{"compound": "In5N4P", "space_group": "I-4m2", "method": "PBEsol", "density of states within about 0.2 eV of the Fermi energy [states/eV per atom]": 0.115}
{"compound": "TiW2Al5", "space_group": "P4/mmm", "system": "+1% uniaxial strain along [110], other dimensions held", "method": "optB88-vdW", "density of states within about 0.2 eV of the Fermi energy [states/eV per atom]": 0.642}
{"compound": "PtAg6", "space_group": "R-3m", "system": "at 10 GPa", "method": "r2SCAN", "density of states within about 0.2 eV of the Fermi energy [states/eV per atom]": 0.245}
{"compound": "Ta7Co", "space_group": "Pm-3", "method": "MS2", "density of states within about 0.2 eV of the Fermi energy [states/eV per atom]": 0.973}
{"compound": "PbSiC2", "space_group": "R3m", "system": "on the lattice of GeSiC2", "method": "r2SCAN+rVV10", "density of states within about 0.2 eV of the Fermi energy [states/eV per atom]": 0.318}
{"compound": "YGa2", "space_group": "I41/amd", "method": "r2SCAN+SOC", "density of states within about 0.2 eV of the Fermi energy [states/eV per atom]": 0.426}
{"compound": "β-SrSi2", "method": "PBEsol", "density of states within about 0.2 eV of the Fermi energy [states/eV per atom]": 0.281}
{"compound": "BaNiGa2", "space_group": "Cmcm", "system": "+1.12% shear strain between [001] and [010]", "method": "LDA", "density of states within about 0.2 eV of the Fermi energy [states/eV per atom]": 0.598}